Calculated properties

1. α-cristobalite SiO2(101) with 4.9 single silanols per nm², band of the O-H stretch of weakly hydrogen-bonded OH bonded to Si (the lower in wavenumber of 2 such; one mode per cell) at the reacting site before the step O-H* + Ir(MeCp)(chd) → O-Ir(chd)* + MeCpH (chd = 1,3-cyclohexadiene), 1.6 nm² cell: r2SCAN+rVV10 (remark: such values missed their lab check in r2SCAN+rVV10; rough for a hydrogen-bonded group) anharmonic wavenumber (Morse estimate) 3500 cm-1